Computed values

zinc-blende AlAs (space group F4̄3m, #216), substitutional Sn impurity at the As site, 1 of 16 replaced
functional: PET-OMat-S (machine-learned potential)
substitutional energy: 2.3 eV

trigonal CuMgSb₂Sr (space group P3m1, #156), substitutional Ge impurity at the Sb site (next to 1 Cu and 3 Mg), 1 of 12 replaced
functional: DFT-PBE
remark: doubtful: it includes the strain energy of another functional's geometry
substitutional energy: 1.0 eV

Ge6S2SeTe3 (space group P1), P substituting for S (site 1 of 2), 1 in 4
functional: DFT-PBEsol
substitutional energy: 0.7 eV

monoclinic Co₃F₈Li₄O (space group Cm, #8), substitutional Mn impurity at the Co site (site 2 of 3), 1 of 9 replaced
functional: r2SCAN+rVV10
remark: doubtful: it includes the strain energy of another functional's geometry
substitutional energy: -1.2 eV

YAl3In2N6 (space group P3m1), O substituting for N (site 1 of 6), 1 in 24
functional: DFT-PBEsol
substitutional energy: -2.6 eV

orthorhombic Al₂AsIn₅P₆ (space group Imm2, #44), substitutional Hg impurity at the Al site (next to 4 P), 1 of 4 replaced
functional: SevenNet-l3i5 (machine-learned potential)
substitutional energy: 1.7 eV

hexagonal MoN₂Nb (space group P6̄m2, #187), substitutional Ta impurity at the Nb site, 1 of 8 replaced
functional: DFT-PBEsol
substitutional energy: 0.0 eV

trigonal SeTeZr (space group P3̄m1, #164), substitutional As impurity at the Se site, 1 of 8 replaced
functional: PBE+D3(BJ)
substitutional energy: 1.5 eV

B20 NiSi (space group P2₁3, #198), substitutional Sb impurity at the Si site, 1 of 16 replaced
functional: DFT-r2SCAN
substitutional energy: 2.5 eV

B2 MnPd, substitutional Pt impurity at the Mn site, 1 of 16 replaced
functional: PET-OMat-S (machine-learned potential)
substitutional energy: -0.2 eV

WGeSi (space group I4mm), Nb substituting for W, 1 in 9
functional: DFT-PBEsol
substitutional energy: -0.9 eV

Li4Mg3Cd (space group R-3m), Cu substituting for Mg (8-fold site), 1 in 12
functional: MACE-MPA-0 (machine-learned potential)
substitutional energy: 0.3 eV

cubic K₂NbO₆Sb (space group Fm3̄m, #225), substitutional Sn impurity at the Nb site, 1 of 4 replaced
functional: LAK
remark: doubtful: it includes the strain energy of another functional's geometry
substitutional energy: 6.5 eV

Mg3Zn2O5 (space group R-3m), Ga substituting for Zn, 1 in 8
functional: DFT-PBE
remark: doubtful: it includes the strain energy of another functional's geometry
substitutional energy: 0.9 eV

L11 PdPt, substitutional Zn impurity at the Pd site, 1 of 16 replaced
functional: PET-MAD-S 1.6 (machine-learned potential)
substitutional energy: -1.6 eV

cubic K₂O₆SbTa (space group Fm3̄m, #225), substitutional F impurity at the O site, 1 of 24 replaced
functional: SevenNet-l3i5 (machine-learned potential)
substitutional energy: -0.5 eV